Within r2SCAN+D3(BJ), a (010) slab of KGeF$_2$Cl [P2$_1$/m] (5.9 Å thick) is found to have an E$_{vac}$ − E$_{CBM}$ of 1.90 eV.

Within HSE06, a (001) slab of TiVO$_4$ [C2/m] (12.3 Å thick) is found to have an E$_{vac}$ − E$_{CBM}$ of 5.44 eV.

Within sX-LDA, a sheet of CaPb2Br6 [C2/m] (2 layers) is found to have an E$_{vac}$ − E$_{CBM}$ of 3.86 eV.

A (001) slab of CsInBr$_2$ [C2/c] (16.7 Å thick) was studied in mTASK, where its E$_{vac}$ − E$_{CBM}$ equals 0.33 eV.

Within HSE06, a (100) slab of Pb$_5$CdS$_6$ [C2/m] (10.1 Å thick) is found to have an E$_{vac}$ − E$_{CBM}$ of 4.17 eV.

A (100) slab of Cs$_2$CaI$_4$ [I4/mmm] (9.1 Å thick) was studied in HISS, where its E$_{vac}$ − E$_{CBM}$ equals 1.54 eV.

A (11-20) slab of ZnInAsTe [R3m] (6.4 Å thick) was studied in PBEsol, where its E$_{vac}$ − E$_{CBM}$ equals 4.37 eV.

A sheet of kaolinite H$_4$Al$_2$Si$_2$O$_9$ (1-layer) was studied in HSEsol (remark: doubtful), where its E$_{vac}$ − E$_{CBM}$ equals 3.83 eV.

Within HSE06, the (10-11) surface of SrCa8Bi6 [R-3] (14.8 Å film) is found to have an E$_{vac}$ − E$_{CBM}$ of 2.71 eV.

A (110) slab of MgCdTe$_2$ [Pmc2$_1$] (11.9 Å thick) was studied in r2SCAN+D4, where its E$_{vac}$ − E$_{CBM}$ equals 3.49 eV.

A (100) slab of YCuO$_3$ [Pnma] (6.2 Å thick) was studied in HSE12, where its E$_{vac}$ − E$_{CBM}$ equals 4.94 eV.

The (001) surface of ScSeS [C2/m] (10.1 Å film) was studied in HSE06, where its E$_{vac}$ − E$_{CBM}$ equals 3.78 eV.

A (110) film of BaPdTe (~11 Å thick, indexed on the ordered crystal's axes) was studied in PBEsol, where its E$_{vac}$ − E$_{CBM}$ equals 2.99 eV.

Within LDA, a (100) slab of BeHgS$_2$ [Pmn2$_1$] (5.5 Å thick) is found to have an E$_{vac}$ − E$_{CBM}$ of 4.32 eV.

A sheet of Nb2Mo2O11 [R-3m] (1 layer) was studied in MS2, where its E$_{vac}$ − E$_{CBM}$ equals 6.26 eV.

The (11-20) surface of InGa4P5 [R3m] (3.9 Å film) was studied in HISS, where its E$_{vac}$ − E$_{CBM}$ equals 3.48 eV.

A (001) film of ZrO$_2$ (~8 Å thick, outermost O replaced by Se) was studied in WC, where its E$_{vac}$ − E$_{CBM}$ equals 5.14 eV.

Within HSE06, a (010) slab of CsSnF$_3$ [Pnma] (4.5 Å thick) is found to have an E$_{vac}$ − E$_{CBM}$ of 0.84 eV.

Within r2SCAN+SOC, a (010) slab of SrZn$_2$F$_6$ [C2/m] (4.0 Å thick) is found to have an E$_{vac}$ − E$_{CBM}$ of 2.72 eV.

A sheet of GaSe$_2$ [P-1] (4-layer stack) was studied in HSE06+D3, where its E$_{vac}$ − E$_{CBM}$ equals 3.84 eV.

A (100) slab of Pb$_3$O$_4$ [Pbam] (10.2 Å thick) was studied in r2SCAN, where its E$_{vac}$ − E$_{CBM}$ equals 4.64 eV.

Within PBEsol, a (11-20) slab of SrCaCu$_2$P$_2$ [P-3m1] (8.0 Å thick) is found to have an E$_{vac}$ − E$_{CBM}$ of 2.74 eV.

A (100) slab of KMnF$_3$ [P2$_1$/m] (8.8 Å thick) was studied in r2SCAN (remark: not the ground state), where its E$_{vac}$ − E$_{CBM}$ equals 2.10 eV.

Cs2HgSnTe4(100) surface [I-42m] (film thickness 9.0 Å) was studied in LDA, where its E$_{vac}$ − E$_{CBM}$ equals 3.95 eV.